When a single Fe adatom at a close-packed step on vicinal V(110) is calculated with RPBE (remark: the same calculation in r2SCAN+rVV10 missed its lab check on barriers; the adatom is metastable, as it's lower once it enters or rearranges the surface; functionals disagree on its spin), the Ea for hopping along the step foot is 0.270 eV, the Ea for step descent by hopping (initial state at the upper step edge) is 1.162 eV and the Eex for descent of the step (from the upper edge) is 0.200 eV.